Simulation summary

Calculations on MoTa5 [P4/mmm] with GGA-PBEsol yield a bulk modulus of 217 GPa.
Calculations on GaNi6Nb [P-6m2] with SevenNet-l3i5 (machine-learned potential) yield a bulk modulus of 213 GPa.
Calculations on Rb2MgZnF6 [Fm-3m] with PET-MAD-S 1.6 (machine-learned potential) yield a bulk modulus of 76 GPa.
Calculations on BaZrN2O8 [P-3m1] with SevenNet-l3i5 (machine-learned potential) yield a bulk modulus of 91 GPa.
With PET-MAD-S 1.6 (machine-learned potential), we obtain for AuPtTi [P4/nmm] a bulk modulus of 161 GPa.
Calculations on InZnAsTe [R3m] with GGA-PBEsol yield a bulk modulus of 53 GPa.
Calculations on CdNaKTe2 [I-4m2] with LDA yield a bulk modulus of 23 GPa.
With HSE06, we obtain for AlTiIrW [F-43m] a bulk modulus of 226 GPa.
Calculations on Cu3Ru5 [Amm2] with MACE-MPA-0 (machine-learned potential) yield a bulk modulus of 224 GPa.
With GGA-PBEsol, we obtain for MgSb2 [I4122] a bulk modulus of 32 GPa.
With PET-OMAD-S (machine-learned potential), we obtain for scandium(III) telluride (Sc2Te3) [R-3c] a bulk modulus of 46 GPa.
With MACE-MPA-0 (machine-learned potential), we obtain for HfV2C [Cmmm] a bulk modulus of 151 GPa.
With GGA-PBEsol, we obtain for ZrTiSb [I4mm] a bulk modulus of 120 GPa.
With r²SCAN, we obtain for SrInCuS3 [Cmcm] a bulk modulus of 60 GPa.
With GGA-PBEsol, we obtain for CdCa4Te5 [I4/mmm] a bulk modulus of 43 GPa.
Calculations on MgZr2Sn [P4/mmm] with GGA-PBEsol yield a bulk modulus of 94 GPa.